Computed values

Compound; Space group; Method; Highest polar longitudinal frequency [cm-1]
Sr6CdZr(BO3)6; R-3; r²SCAN; 1373
copper metagermanate (CuGeO3); R-3; r2SCAN and HSE06; 881